We ran hybrid DFT (HSE06) on the complex formed by interstitial H and a substitutional Sn dopant in diamond cubic Si (No. 227) (net magnetization 0 μB (q = +1), 1 μB (q = 0), metastable geometry for q = 0) (remark: one charge is never the lowest (negative U); such values missed their lab check) and found that its relaxation energy in charge state +1, from the equilibrium geometry of charge state 0 is 0.08 eV, its SHR in charge state +1, from the geometry of charge state 0 is 6.8, its 1D effective phonon energy ħΩ, charge +1, +1/0 CCD is 11 meV, its relaxation energy in charge state 0, from the equilibrium geometry of charge state +1 is 0.06 eV, its SHR in charge state 0, from the geometry of charge state +1 is 4.7 and its 1D effective phonon energy ħΩ, charge 0, +1/0 CCD is 13 meV.
We ran hybrid DFT (HSE06) on interstitial B in monoclinic HfO2 (P21/c) (net spin 1 μB at charge -2 and 0 μB at charge -3, in a metastable form at charge -2) (remark: one charge is never the lowest (negative U); such values missed their lab check) and found that its relaxation energy in charge state -2, from the equilibrium geometry of charge state -3 is 0.91 eV, its SHR in charge state -2, from the geometry of charge state -3 is 27, its 1D effective phonon energy ħΩ, charge -2, -2/-3 CCD is 26 meV, its relaxation energy in charge state -3, from the equilibrium geometry of charge state -2 is 0.91 eV, its SHR in charge state -3, from the geometry of charge state -2 is 26 and its 1D effective phonon energy ħΩ, charge -3, -2/-3 CCD is 28 meV.
When interstitial Fe in β-Si3N4 (P63/m) (net spin 4 μB at charge +2 and 3 μB at charge +1) is calculated with DFT (r2SCAN) (remark: such values missed their lab check), the relaxation energy in charge state +2, from the equilibrium geometry of charge state +1 is 0.56 eV, the SHR in charge state +2, from the geometry of charge state +1 is 6.5, the 1D effective phonon energy ħΩ, charge +2, +2/+1 CCD is 71 meV, the relaxation energy in charge state +1, from the equilibrium geometry of charge state +2 is 0.56 eV, the SHR in charge state +1, from the geometry of charge state +2 is 6.5 and the 1D effective phonon energy ħΩ, charge +1, +2/+1 CCD is 71 meV.
We ran DD-r2SCAN on a substitutional Rh dopant in diamond-cubic Ge (No. 227) (overall spin moment 1 μB when the defect charge is 0, 0 μB when it is -1) (remark: such values missed their lab check) and found that its relaxation energy in charge state 0, from the equilibrium geometry of charge state -1 is 0.16 eV, its SHR in charge state 0, from the geometry of charge state -1 is 19, its 1D effective phonon energy ħΩ, charge 0, 0/-1 CCD is 9 meV, its relaxation energy in charge state -1, from the equilibrium geometry of charge state 0 is 0.16 eV, its SHR in charge state -1, from the geometry of charge state 0 is 14 and its 1D effective phonon energy ħΩ, charge -1, 0/-1 CCD is 11 meV.
When Be on the C site in 4H-SiC (quasi-cubic C site, spin moment 1 μB in charge state +3 and 0 μB in charge state +2) is calculated with hybrid DFT (HSE06) (remark: it has rearranged away from the named sites; such values missed their lab check), the relaxation energy in charge state +3, from the equilibrium geometry of charge state +2 is 0.65 eV, the SHR in charge state +3, from the geometry of charge state +2 is 17, the 1D effective phonon energy ħΩ, charge +3, +3/+2 CCD is 34 meV, the relaxation energy in charge state +2, from the equilibrium geometry of charge state +3 is 0.69 eV, the SHR in charge state +2, from the geometry of charge state +3 is 15 and the 1D effective phonon energy ħΩ, charge +2, +3/+2 CCD is 41 meV.
We ran DFT (r2SCAN) on Hg on the Ga site in wurtzite GaN (No. 186) (overall spin moment 2 μB when the defect charge is +1, 1 μB when it is 0) (remark: one charge would lose its carrier to a band; from an extrapolated curve; such values missed their lab check) and found that its relaxation energy in charge state +1, from the equilibrium geometry of charge state 0 is 0.20 eV and its SHR in charge state +1, from the geometry of charge state 0 is 4.5.
When Cd on the Si site in α-quartz SiO2 (overall spin moment 1 μB when the defect charge is -1, 0 μB when it is -2) is calculated with HISS (remark: such values missed their lab check), the relaxation energy in charge state -1, from the equilibrium geometry of charge state -2 is 1.29 eV, the SHR in charge state -1, from the geometry of charge state -2 is 58, the 1D effective phonon energy ħΩ, charge -1, -1/-2 CCD is 17 meV, the relaxation energy in charge state -2, from the equilibrium geometry of charge state -1 is 1.81 eV, the SHR in charge state -2, from the geometry of charge state -1 is 68 and the 1D effective phonon energy ħΩ, charge -2, -1/-2 CCD is 22 meV.
When Cr on the Zr site in monoclinic ZrO2 (No. 14) (overall spin moment 0 μB when the defect charge is +2, 1 μB when it is +1) is calculated with HISS (remark: the same atoms are lower as another defect; the spin is unsure; a lower electronic state was found; such values missed their lab check), the relaxation energy in charge state +2, from the equilibrium geometry of charge state +1 is 1.33 eV, the SHR in charge state +2, from the geometry of charge state +1 is 30, the 1D effective phonon energy ħΩ, charge +2, +2/+1 CCD is 39 meV, the relaxation energy in charge state +1, from the equilibrium geometry of charge state +2 is 1.40 eV, the SHR in charge state +1, from the geometry of charge state +2 is 44 and the 1D effective phonon energy ħΩ, charge +1, +2/+1 CCD is 27 meV.
When a Zn vacancy in InGaZnO4 (No. 10) (cation-ordered structure, total magnetic moment 1 μB for q = -1 and 0 μB for q = -2) is calculated with hybrid DFT (HSE06) (remark: one charge is never the lowest (negative U); such values missed their lab check), the relaxation energy in charge state -1, from the equilibrium geometry of charge state -2 is 0.76 eV, the SHR in charge state -1, from the geometry of charge state -2 is 21, the 1D effective phonon energy ħΩ, charge -1, -1/-2 CCD is 29 meV, the relaxation energy in charge state -2, from the equilibrium geometry of charge state -1 is 1.10 eV, the SHR in charge state -2, from the geometry of charge state -1 is 28 and the 1D effective phonon energy ħΩ, charge -2, -1/-2 CCD is 34 meV.
We ran DD-r2SCAN on Re on the Si site in zincblende SiGe (No. 216) (alloy with ordered site occupancy, spin-only moment 2 μ_B at charge state +1, 1 μ_B at charge state 0) (remark: such values missed their lab check) and found that its relaxation energy in charge state +1, from the equilibrium geometry of charge state 0 is 0.05 eV, its SHR in charge state +1, from the geometry of charge state 0 is 1.9, its 1D effective phonon energy ħΩ, charge +1, +1/0 CCD is 25 meV, its relaxation energy in charge state 0, from the equilibrium geometry of charge state +1 is 0.05 eV, its SHR in charge state 0, from the geometry of charge state +1 is 2.0 and its 1D effective phonon energy ħΩ, charge 0, +1/0 CCD is 26 meV.
We ran DD-r2SCAN on an O vacancy in hafnon (HfSiO4) (overall spin moment 1 μB when the defect charge is -1, 0 μB when it is -2) (remark: one charge is never the lowest (negative U); the spin is unsure; a lower electronic state was found; such values missed their lab check) and found that its relaxation energy in charge state -1, from the equilibrium geometry of charge state -2 is 1.07 eV, its SHR in charge state -1, from the geometry of charge state -2 is 37, its 1D effective phonon energy ħΩ, charge -1, -1/-2 CCD is 23 meV, its relaxation energy in charge state -2, from the equilibrium geometry of charge state -1 is 1.09 eV, its SHR in charge state -2, from the geometry of charge state -1 is 34 and its 1D effective phonon energy ħΩ, charge -2, -1/-2 CCD is 25 meV.
When As on O's site in β-Ga2O3 (C2/m) (on the O site with 3 Ga neighbours at a mean 1.91 Å, net spin 0 μB at charge +3 and 1 μB at charge +2, in a metastable form at charge +3) is calculated with hybrid DFT (HSE06) (remark: it has rearranged away from the named sites; one charge is never the lowest (negative U); from an extrapolated curve; such values missed their lab check), the relaxation energy in charge state +2, from the equilibrium geometry of charge state +3 is 1.86 eV and the SHR in charge state +2, from the geometry of charge state +3 is 61.